Simulation summary

An O atom (bonded to 2 Ga and 1 Zn; 2.65 Å from the defect) at interstitial H (charge +1; as a hydroxyl; nearest metals Ga at 2.5 Å, Ga at 2.5 Å, Ga at 2.8 Å, Zn at 3.1 Å and Zn at 3.3 Å) in amorphous Ga-Zn-O with Ga:Zn = 5:1 was studied in r2SCAN meta-GGA (remark: not checked against measurements; a learned potential made the glass; without the cell's charged background, about 0.2 eV higher per unit of positive charge; with the core hole its sign may differ), where its O 1s binding energy shift without final-state effects, relative to the O average in the defect-free film equals -0.26 eV and its initial-state contribution to the O 1s binding energy shift, referenced to the same atom with no defect present equals 0.09 eV.